Calculated properties

Calculations on a silicon dangling bond with two O back-bonds and one Si back-bond near the SiO2/Si(001) interface (model no. 2) (0.9 Å into the amorphous SiO2 from interface 1, total charge 0, reaction: Si-H → H in one of that atom's back bonds) with HSE06 hybrid DFT (remark: one path at one site in one model; the bonds that change differ from those named; this method missed its lab check) yield a forward barrier of 2.52 eV, a reverse barrier of 1.29 eV and a reaction energy (final less initial state) of 1.23 eV.

Calculations on a Ge dangling-bond defect (three Si nearest neighbors) near the interface of SiO2 with (001)-oriented relaxed Si0.75Ge0.25 (0.5 Å into the Si0.75Ge0.25 from interface 2, total charge 0, reaction: Ge• + H2 → Ge-H + H) with r2SCAN+rVV10 (remark: one path at one site in one model; the released atom ends up bonded, not free; the reactants have a lower arrangement; the same calculation in HSE06 missed its lab check) yield a forward barrier of 0.19 eV and a reaction energy (final less initial state) of -0.69 eV.

Calculations on a Si dangling bond backed by two C and one N near the nitrided SiO₂/4H-SiC(112̄0) interface (0.6 Å into the 4H-SiC from interface 1, total charge 0, reaction: Si• + H2O → Si-OH + H) with r2SCAN+rVV10 (remark: one path at one site in one model; an end point may not be fully relaxed; more than one step, with one saddle converged; not checked against measurements) yield a forward barrier of 0.84 eV.

With HSE06 hybrid DFT, we obtain for O vacancy in the vicinity of the a-InGaZnO4/a-Al2O3 interface (2.0 Å into the amorphous Al2O3 from interface 1, total charge +2, reaction: H in the O vacancy + H on a nearby anion → the vacancy + H2) (remark: one path at one site in one model; not checked against measurements) a forward barrier of 1.55 eV, a reverse barrier of 0.42 eV and a reaction energy (final less initial state) of 1.13 eV.